DFT results

HSE06 hybrid DFT run on AuAg2SiSe4 (I-42m), (100) surface, 11.5 Å film finished: calculated VBM–CBM gap = 0.32 eV
DFT (PBEsol) run on Hf2TiN (Immm), (010) surface, 6.1 Å film finished: density of states within about 0.2 eV of the Fermi energy = 0.741 states/eV per atom
DFT (PBEsol) run on Zn5S2SeTe2(11-20) surface (R3m, #160), thickness t = 4.0 Å finished: specific surface energy = 0.25 J/m²
AM05 run on RhAu8 (I4/mmm) finished: calculated VBM–CBM gap = 0.00 eV
r2SCAN meta-GGA run on tetragonal Ru2Ge3, point defect Mg(Ru) (site 1 of 3), on 1 of 16 sublattice sites finished: lattice parameter a = 5.776 Å, unit-cell parameter c = 9.271 Å, average distance from the impurity site to the 6 nearest atoms = 2.603 Å, ΔV_atom/V_atom = 1.338 %
HSE06 hybrid DFT run on α-As2Te3, point defect Be(As) (6-fold site), on 1 of 12 sublattice sites (remark: doubtful: it includes the strain energy of another functional's geometry) finished: substitutional energy = 0.22 eV
DFT (PBEsol) run on CrMnNi4 (Amm2, #38) (remark: doubtful) finished: density ρ = 8.964 g/cc, ⟨d_NN⟩ = 2.444 Å, lattice parameter a = 4.012 Å, lattice constant b = 2.446 Å, unit-cell parameter c = 12.90 Å, average distance between Ni and its 12 nearest neighbours = 2.462 Å
PET-OMAD-S (machine-learned potential) run on Sc3Pd12Sn (P4/mmm), neutral Pd vacancy (site 3 of 5), 32-atom cell, from the pure elements finished: formation energy = 1.94 eV